Calculated properties

Crystal; System; Method; Remark; Change in adsorption energy relative to the clean surface (positive = weaker binding) [eV]
CH2OH adsorbed on C6H6-precovered Mo(110) with 1.7 C6H6 per nm²; periodic surface cell of 1.75 square nanometres; optB88-vdW//rev-vdW-DF2; "the same calculation in rev-vdW-DF2 missed its lab check on clean surfaces; the clean surface's cell may differ in width"; 0.05